Simulation summary

Crystal  System  Method  Remark  Mean polar off-centring of calcium along the a axis [Å]  b component of the average Ca polar displacement [Å]  Mean Ca polar displacement ⟨uc⟩ [Å]  Polarization estimated from nominal ionic charges [μC/cm2]
rock-salt CaO with 1 Be for Ca in 16 formula units  stress-free, space group R3m, pseudocubic axes a ≤ b ≤ c  r2SCAN+rVV10  not checked against measurements; includes local shifts around the defects  0.031  0.031  0.031  13.8